formula & case & method & remark & result \\
\hline
clean W(110) & C atom (bonded to H, 2 C and Mo; C-C 1.39 to 1.42 Å, C-Mo 2.42 Å; one of 5 alike) of intact adsorbed Mo(C6H6)2, adsorbate coverage of 0.88 per nm² & r2SCAN ΔSCF on r2SCAN+rVV10 geometries & not checked against measurements; partly dissociated, with a bond stretched by over 18% & initial-state part of the C 1s shift (relative to C bonded to H, 2 C and Mo in gaseous Mo(C6H6)2, after adding the adsorbate-free surface's work function) 2.17 eV \\
silicon (111) surface with one OH bonded to every outermost atom & C atom (in C3H9Si; bonded to 3 H and Si; one of 3 alike) of the adsorbed product of the step O-H* + SiMe3(NMe2) → O-SiMe3* + HNMe2, adsorbate coverage of 0.87 per nm² & r2SCAN ΔSCF on r2SCAN+rVV10 geometries & not checked against measurements; an idealized termination; the product may have lower forms & initial-state C 1s binding-energy shift vs. C bound to 3 H and Si in gas-phase (dimethylamino)trimethylsilane (DMATMS) 0.01 eV \\